GGA-PBEsol predicts that Mn3Ni2Si (space group Fd-3m) has a volume per atom of 12.1 Å^3/atom.

BLYP gives RuCoSi4 (space group P4/mmm) (remark: doubtful: it includes the strain energy of another functional's geometry) a formation energy per atom of -0.10 eV atom⁻¹.